{"formula": "TaPtSe3Te", "sg": "No. 8", "xc": "MS0", "density of states within about 0.2 eV of the Fermi energy [states/eV per atom]": 0.531}